orthorhombic ordered MoS1.5Se0.5 (space group Pmc21) by MACE-MPA-0+D3(BJ) (machine-learned potential) -> volume 18.3 A^3/atom